First-principles data

a 3-layer stack of MoSi2N4 in AbBcBbA BaAcAaB AbBcBbA stacking, sites lettered from the bottom, anions in capitals | LDA (remark: not checked against measurements) | computed bandgap: 1.66 eV
La-Mo co-doped Pbcn HfO2 (6.25 cat.% La, 3.12 cat.% Mo), stress-free, one quasi-random Hf29La2MoO64 cell | HSE06 on r2SCAN+rVV10 geometries (remark: not checked against measurements) | computed bandgap (counting any defect levels): 3.62 eV
tetragonal (P42/nmc) phase of HfO2 doped with Sm on 18.8% of cation sites, with 4.69% of the O sites vacant for charge compensation, stress-free, one quasi-random Hf26Sm6O61 cell | PBEsol (remark: not checked against measurements; the tetragonal cell is distorted, and is tetragonal only on average; nearer to cubic than to tetragonal; 4f levels left out) | computed bandgap (counting any defect levels): 3.97 eV
rock-salt Al0.67Sc0.33N co-doped with 2.08 at.% Ca and 2.08 at.% Hf (cation basis), stress-free, one quasi-random Al30Sc16HfCaN48 cell | HSE06 on r2SCAN+rVV10 geometries (remark: this method missed its lab check) | computed bandgap (counting any defect levels): 2.30 eV
monoclinic P21/c phase of ZrO2 with 6.25 cat.% Si and an uncompensated O-vacancy site fraction of 1.56%, stress-free, one quasi-random Zr30Si2O63 cell | HSE06 (remark: not checked against measurements) | computed bandgap (counting any defect levels): 3.38 eV
Ga-doped monoclinic ZrO2 (P21/c) with Ga on 6.25% of cation sites and charge-compensating vacancies on 1.56% of O sites, clamped to the polar phase's (111) plane at +1% biaxial strain, in its own lowest orientation, one quasi-random Zr30Ga2O63 cell | r2SCAN (remark: not checked against measurements) | computed bandgap (counting any defect levels): 4.10 eV
polar orthorhombic (Pca21) HfO2, clamped to the polar phase's (111) plane at +2% biaxial strain, in its own lowest orientation | HSE06 on r2SCAN+rVV10 geometries (remark: not checked against measurements) | computed bandgap: 6.08 eV
SrHfO3 perovskite, (111) film at 0% biaxial strain, space group Pnma | r2SCAN+rVV10 (remark: not checked against measurements) | computed bandgap: 4.77 eV
wurtzite AlN with Ca on 8.33% of the cation sites and Zr on 8.33% of the cation sites, (0001) film at +2% biaxial strain, one quasi-random Al40Ca4Zr4N48 cell | HSE06 on r2SCAN+rVV10 geometries (remark: this method missed its lab check) | computed bandgap (counting any defect levels): 3.44 eV
Zn-Ti co-doped h-BN-like AlN (12.5% Zn, 12.5% Ti of cation sites), constrained to be planar, stress-free, one quasi-random Al36Zn6Ti6N48 cell | HSE06 on r2SCAN+rVV10 geometries (remark: this method missed its lab check) | computed bandgap (counting any defect levels): 1.66 eV
TiO2:Al,Sb (rutile, 1 Al_Ti + 1 Sb_Ti in 16 f.u.), lowest arrangement found, stress-free, space group Fmm2 | HSE06 on r2SCAN+rVV10 geometries (remark: not checked against measurements) | computed bandgap: 3.35 eV
Pca2₁ HfO2 with 3.12% Ba on cation sites, compensated by vacancies on 1.56% of O sites, clamped to the polar phase's (111) plane at +3% biaxial strain, in its own lowest orientation, one quasi-random Hf31BaO63 cell | HSE06 on r2SCAN+rVV10 geometries (remark: not checked against measurements) | computed bandgap (counting any defect levels): 5.62 eV
bilayer of GaSe-type In2SSe (Se-In-In-S from the bottom) on InSe in AbbA BaaB stacking, sites lettered from the bottom, anions in capitals, strained to a common lattice | HSE06 on r2SCAN+rVV10 geometries (remark: not checked against measurements) | computed bandgap: 1.96 eV
Pca2₁ Hf0.5Zr0.5O2 with 6.25% Gd on cation sites, compensated by vacancies on 1.56% of O sites, (001) film at -3% biaxial strain, one quasi-random Hf15Zr15Gd2O63 cell, uniform polarization reversal through the tetragonal structure | HSE06 on r2SCAN+rVV10 geometries (remark: 4f levels left out) | computed bandgap (at the transition state): 5.07 eV
Gd-doped wurtzite Ga0.75Sc0.25N with Gd on 16.7% of cation sites, stress-free, one quasi-random Ga28Sc12Gd8N48 cell, uniform polarization reversal through the layered hexagonal structure | HSE06 on r2SCAN+rVV10 geometries (remark: 4f levels left out) | computed bandgap (at the transition state): 2.32 eV
bilayer of H-WSTe (Te-W-S from the bottom) on MoSe2 in AbA BcB stacking, sites lettered from the bottom, anions in capitals, strained to a common lattice | LDA (remark: not checked against measurements) | computed bandgap: 0.76 eV
tetragonal (P42/nmc) ZrO2 with Sc on 3.12% of the cation sites and Cl on 1.56% of the anion sites, stress-free, one quasi-random Zr31ScO63Cl cell | PBEsol (remark: not checked against measurements) | computed bandgap (counting any defect levels): 3.86 eV
perovskite SrTiO3 with 1 Mg_Ti and 2 Ta_Ti substitutions in 8 formula units, lowest arrangement found, stress-free, space group P1 | HSE06 on r2SCAN+rVV10 geometries (remark: not checked against measurements; its symmetry isn't settled) | computed bandgap: 3.56 eV
B-doped wurtzite AlN with B on 8.33% of cation sites, (0001) film at -2% biaxial strain, one quasi-random Al44B4N48 cell | HSE06 on r2SCAN+rVV10 geometries (remark: this method missed its lab check) | computed bandgap (counting any defect levels): 6.03 eV
cerium-doped HfO2 in the polar Pca2_1 phase, Ce on 9.38% of cation sites, stress-free, one quasi-random Hf29Ce3O64 cell, uniform polarization reversal through the tetragonal structure | HSE06 on r2SCAN+rVV10 geometries | computed bandgap (at the transition state): 4.03 eV
rutile-structured TiO2 with 2 lead substituted for titanium and 2 missing oxygen atoms per 8 formula units, lowest arrangement found, stress-free, space group Cm | r2SCAN+rVV10 (remark: not checked against measurements; the rutile cell is probably only metastable; the rutile cell is partly reconstructed) | computed bandgap: 2.41 eV
In-doped wurtzite GaN with In on 33.3% of cation sites, (0001) film at -2% biaxial strain, one quasi-random Ga32In16N48 cell | HSE06 on r2SCAN+rVV10 geometries (remark: this method missed its lab check) | computed bandgap (counting any defect levels): 2.14 eV
zb-AlN supercell with Be substituted at 12.5% of the cation positions and 4.17% of the N positions emptied to compensate, stress-free, one quasi-random Al42Be6N46 cell | HSE06 on r2SCAN+rVV10 geometries (remark: this method missed its lab check) | computed bandgap (counting any defect levels): 2.97 eV
TiO2/ZrO2 superlattice (rutile phase, (001) stacking), 1 and 1 cation planes in turn, stress-free, space group Cmc21 | DD-PBE0 on r2SCAN+rVV10 geometries (remark: not checked against measurements) | computed bandgap: 4.20 eV